Computed values

Within binary-encounter-Bethe (BEB) theory on G0W0 levels//ωB97X-D3(BJ), gaseous BCl2(NSi2H6) (name: dichloro(disilylamino)borane) (remark: not checked against measurements) is found to have an electron energy at the peak of the ionization cross section of 68 eV.

gaseous GeOI (name: iodooxogermanium) was studied in binary-encounter-Bethe (BEB) theory on G0W0 levels//ωB97X-D3(BJ) (remark: not checked against measurements), where its electron energy at the peak of the ionization cross section equals 64 eV.